Simulation summary

tetragonal Mg-Fe-Pd compound MgFePd6 in P4/mmm, no. 123 / r²SCAN / magnetisation 0.46 T / spin polarisation at Fermi level -37 %
monoclinic K5NaCe2(SO4)6 in C2/m, no. 12 / r2SCAN+U / magnetisation 0.043 T
monoclinic Eu2GeOsO8 in C2, no. 5 / r²SCAN / magnetisation 1.07 T / spin polarisation at Fermi level 100 %
monoclinic barium cobalt iridium oxide (Ba2CoIr3O12) in C2/m, no. 12 / r2SCAN+U / magnetisation 0.048 T / spin polarisation at Fermi level -4 %
tetragonal manganese antimonide (Mn5Sb4) in I4/m, no. 87 / r²SCAN / magnetisation 0.64 T / spin polarisation at Fermi level 62 %
rhombohedral thallium bismuth chromium oxide (TlBi2CrO6) in R3, no. 146 / r2SCAN+U / magnetisation 0.25 T
RbMn(CN)3 in P21/c / r²SCAN / magnetisation 0.17 T
tetragonal cobalt nickel indium nitride (Co2NiInN) in P4/mmm, no. 123 / r²SCAN / magnetisation 0.45 T / spin polarisation at Fermi level -58 %
Co2Be in I4/mmm / r²SCAN / magnetisation 1.14 T / spin polarisation at Fermi level -35 %
orthorhombic V-Mo-Al compound V2MoAl in Ama2, no. 40 / r²SCAN / magnetisation 0.20 T / spin polarisation at Fermi level -44 %
monoclinic yttrium cobalt selenide (Y6CoSe5) in C2/m, no. 12 / r²SCAN / magnetisation 0.040 T / spin polarisation at Fermi level -100 %
cubic Ta-Fe compound TaFe5 in F-43m, no. 216 / r²SCAN / magnetisation 1.77 T / spin polarisation at Fermi level -17 %
tetragonal Hf-Mn-Pt compound HfMnPt2 in P4/mmm, no. 123 / r²SCAN / magnetisation 0.74 T / spin polarisation at Fermi level -47 %
orthorhombic titanium iron silicide (Ti2Fe3Si4) in Cmce, no. 64 / r²SCAN / magnetisation 0.40 T / spin polarisation at Fermi level -18 %
monoclinic vanadium chromium arsenide (V2CrAs4) in C2/m, no. 12 / r²SCAN / magnetisation 0.39 T / spin polarisation at Fermi level 18 %
monoclinic Zr-Rh-Pt compound ZrRh2Pt8 in C2/m, no. 12 / r²SCAN / magnetisation 0.16 T / spin polarisation at Fermi level -1 %